Computed values

Within Boltzmann equation in r2SCAN, ThTiO4 (I41/amd) is found to have a r2SCAN BTE coherent share of κ_lat at 300 K of 4.13 %, a κ_L anisotropy (max/min) at 300 K from the r²SCAN phonon BTE of 1.21, a lowest directional κ_L at 300 K (r2SCAN) of 8.47 W/m·K, a mean fractional phonon linewidth at T = 300 K from r²SCAN Boltzmann transport calculations of 1.79 % and an average κ_L at 300 K (BTE, r2SCAN) of 9.07 W/m·K.
Within r2SCAN, Ce3HfSb5 (P63/mcm) is found to have a B_0 of 62 GPa.
Within r2SCAN, TiMn (Pm-3m) (spin polarization neglected) is found to have a cell volume per atom of 13 Å³/atom.
CoRu3 (P63/mmc) was studied in LDA, where its formation energy per atom equals 0.0 eV/atom.
C15 TaV2 (Fd-3m) was studied in r2SCAN, where its E_p,mid/E_p,max of the three principal plasma energies equals 1, its planar-surface α_s equals 38 %, its visible light transmittance of a film 200 nm thick equals 0.00 %, its plasmonic quality factor −ε_1/ε_2 at 555 nm equals 0.00, its 555 nm reflectivity equals 63 % and its difference in %R between polarizations (λ = 555 nm) equals 0 points.
Within G0W0 from r2SCAN (with r2SCAN's spin-orbit coupling added), BeSiSbP (Cc) is found to have a minimum vertical band gap from one-shot GW with spin-orbit coupling of 1.48 eV and a calculated energy difference between the lowest direct and fundamental quasiparticle gaps (G₀W₀ including spin–orbit coupling) of 0.05 eV.
CaGd2Te4 (C2/m) (temperature: 300) was studied in r2SCAN, where its four-phonon contribution to the total scattering rate of heat-carrying phonons at 300 K (BTE, r2SCAN) equals 7.1 % and its κ-weighted median phonon MFP (r2SCAN, BTE, 300 K) equals 29.7 nm.
Within HSE06, Tl2TiO3 (Pnma) is found to have a formation energy per atom of -1.9 eV/atom.
Within PBEsol, Hf3B3C (Cmcm) is found to have a calculated band gap E_g of 0.0 eV.
Within r2SCAN+rVV10, Ca3In4Sn(010) (Cmcm) is found to have a surface formation energy of 0.7 J m-2.
Within r2SCAN+U+rVV10, calcite-type VBO3 is found to have a shear modulus of elasticity of 98 GPa and a tensile modulus of 254 GPa.
Tl2BeGeTe4 (I-42m) was studied in HSE06, where its electron complexity factor (HSE06) equals 1.7, its HSE06 electron effective mass along the lightest direction equals 0.65 mₑ, its HSE06 conduction-band effective mass in the heavy-mass direction equals 0.94 mₑ, its minimum same-k energy spacing from the lowest conduction band to the next near the conduction band minimum in HSE06 equals 0.58 eV, its assured electron complexity factor (HSE06) equals 1.7 and its assured electron DOS mass m_de calculated with the HSE06 hybrid functional equals 1.01 mₑ.